Calculated properties

Ru5V3 in Pbam, (100) surface plane, film thickness 13.0 Å | HSE12s | E_vac − E_F: 4.10 eV
VMoPt14 in P4/mmm, neutral Pt vacancy (site 1 of 5), 32-atom cell, from the pure elements | r²SCAN+rVV10 (remark: doubtful: it includes the strain energy of another functional's geometry) | defect formation energy: 1.22 eV
Ta4VMn5 in P4/mmm | DFT (PBEsol) | V/N: 13.4 Å^3/atom
Zn3HgMgTe5 in Cm, neutral antisite magnesium on the zinc sublattice (Mg_Zn) (site 2 of 3), 30-atom supercell, referenced to the pure elements | PET-OMAD-S (machine-learned potential) | defect formation energy: -0.85 eV